DFT results

formula & case & method & remark & base-10 logarithm of the first-order rate constant in s⁻¹ for reaction of the adsorbed reactant at 25 °C & base-10 logarithm of the first-order rate constant in s⁻¹ for reaction of the adsorbed reactant at 250 °C & base-10 logarithm of the first-order rate constant in s⁻¹ for reaction of the adsorbed reactant at 600 °C \\
\hline
SiO2(101) surface in the α-cristobalite phase with a silanol number of 4.9 OH/nm² (single silanols) & etch step (*O)3HfF + HCl(g) → (*O)2HfClF···*OH (HCl adding across the Hf-O back bond; Hf in place of the reacting Si atom), in-plane cell area of 1.63 nm² & transition-state theory on HSE06-D3(BJ)//r2SCAN+rVV10 & r2SCAN+rVV10 missed its lab check on barriers; a lower adsorbed state, with the proton already passed, may exist & 8.3 & 9.9 & 10.7 \\